One impact of a neutral 6.8 eV Xe atom on bare Pt(111) surface (θ$_{i}$ = 45° from the normal, impact parameters b$_{1}$ = 1.30 Å and b$_{2}$ = 0.93 Å (both top-layer Pt), T$_{s}$ = 0 K, at F$_{max}$ on the projectile) was studied in r2SCAN molecular dynamics (remark: one trajectory, not a mean), where its force acting on the projectile equals 10.1 eV/Å, its d(projectile–nearest Pt) equals 2.20 Å, its signed depth of the projectile from the uppermost host atom (positive downward) equals -1.82 Å and its projectile kinetic energy E$_{k}$ equals 3.04 eV.